Calculated properties

Formula; Symmetry; Case; Functional; Result
calcium mercury zinc selenide Ca2HgZnSe4; R3m, no. 160; on the lattice of Ca2HgZnS4; r²SCAN; "average nearest-neighbor distance 2.547 Å; average distance from the Se site to the atoms in its nearest-neighbour shell 2.578 Å"
indium aluminum arsenide In3AlAs4; Pm, no. 6; on the lattice of In3AlSb4; r²SCAN; "average nearest-neighbor distance 2.738 Å; average of the 4 shortest interatomic distances from the As site 2.797 Å"
LuPb; Cmcm; on the lattice of ScPb; r²SCAN; "average nearest-neighbor distance 2.969 Å; average of the 9 shortest interatomic distances from the Lu site 3.204 Å"
Cs4Ca2Te3S; Cm, no. 8; +3% shear strain between [001] and [010]; r²SCAN; "average nearest-neighbor distance 3.190 Å; shortest Te–neighbor distance in the first coordination shell 3.032 Å; d_max from Te to its first coordination shell 3.082 Å"
barium ruthenium arsenide BaRuAs; P4/nmm, no. 129; +2% biaxial strain in the (001) plane, other dimensions held; r²SCAN; "average nearest-neighbor distance 2.774 Å; shortest Ru–neighbor distance in the first coordination shell 2.459 Å; d_max from Ru to its first coordination shell 2.459 Å"
LaH2I; P-3m1, no. 164; +1.8% shear strain between [11-20] and [0001]; HSE06+D3; "average nearest-neighbor distance 2.593 Å; shortest La–neighbor distance in the first coordination shell 2.367 Å; d_max from La to its first coordination shell 2.564 Å"
indium aluminum nitride InAl3N4; R3m, no. 160; +3.6% biaxial strain in the (0001) plane, other dimensions held; GGA-PBEsol; "average nearest-neighbor distance 1.940 Å; shortest In–neighbor distance in the first coordination shell 2.103 Å; d_max from In to its first coordination shell 2.201 Å"
Mg2Pt intermetallic; I4/mcm, no. 140; on the lattice of Mg2Ni; r²SCAN; "average nearest-neighbor distance 2.644 Å; average of the 10 shortest interatomic distances from the Pt site 2.644 Å"